## Ba₃AgFe₂O₉ (P3̄m1, trigonal)
r2SCAN+U results
per-atom electron population of the occupied Ag(4d) states: 9.0
occupied Ag 4d band center relative to the Fermi level: -4.47 eV
per-atom electron population of the occupied Ba(5p) states: 5.9
occupied Ba 5p band center relative to the Fermi level: -10.00 eV
per-atom electron population of the occupied Fe(3d) states: 5.7
occupied Fe 3d band center relative to the Fermi level: -5.58 eV

## Sr₆Pd₅O₁₅ (C2, monoclinic)
r2SCAN + SOC results
Eg (r2SCAN+SOC): 1.22 eV

## CsNaSe (P4/nmm)
r2SCAN+rVV10 results
G-modulus: 10.2 GPa
Young's modulus E: 26.4 GPa
Poisson's ratio (μ): 0.30
calculated density: 3.96 g/cm3
bulk modulus under hydrostatic loading: 21.5 GPa
AU: 0.65

## La2Ni2O5 (C2/c)
r2SCAN+U results
incompressibility: 135 GPa

## La₂RhIr₃Si₄ (P4̄m2, tetragonal)
DFT (r2SCAN) results
unscreened Drude plasma energy: 3.85 eV
lowest principal unscreened plasma frequency: 2.01 eV
first (lowest) plasmon energy: 16.38 eV
−ε′/ε″ (633 nm): 0.04
solar absorptance of an opaque sample: 44 %
luminous transmittance T_lum for a 10 nm thin film: 31 %

## NaCu₃ZrTe₄ (P4̄3m, cubic)
r2SCAN+rVV10 results
me*: 1.10 m0

## RhPt₆Au (C2/m, monoclinic)
DFT (r2SCAN) results
ωp: 5.37 eV
rms electron group velocity at EF: 3.86 ×10⁵ m/s
ρ0 × λ: 7.94 ×10⁻¹⁶ Ω m²
ωp,min: 5.01 eV
plasma frequency along the direction where it is highest: 5.62 eV
resistivity × MFP along the best axis: 7.21 ×10⁻¹⁶ Ω m²

## BaCuScSe3 (P21/m)
r2SCAN+rVV10 results
electron effective mass for density of states calculations: 0.97 m0
CB effective density of states at room temperature: 2.4e+19 cm^-3
energy offset of the second conduction band from the first: 0.40 eV
mh*: 0.95 m0
hole density-of-states effective mass: 1.5 m0
valence band effective density of states Nv at room temperature: 4.5e+19 cm^-3